Computed values

Calculations on an isolated system of one neutral copper atom and one neutral cadmium atom (most stable electronic state found, E = 0 for the dissociated atoms) with scalar-relativistic PBE0 (remark: not checked against measurements) yield a V(r = 1.3 Å) of 40.59 eV, a V(r = 1.4 Å) of 25.74 eV, a V(r = 1.5 Å) of 16.26 eV, a V(r = 1.6 Å) of 10.16 eV, a V(r = 1.8 Å) of 3.654 eV and a V(r = 2 Å) of 0.939 eV.